trigonal Bi2Ca2Ba [P-3m1] by PBEsol+D3(BJ) (remark: doubtful: the cell and its end members may not have kept one structure) => energy relative to the composition-weighted average of Ba3Bi2 and Ca3Bi2 in their P-3m1 forms -23 meV per atom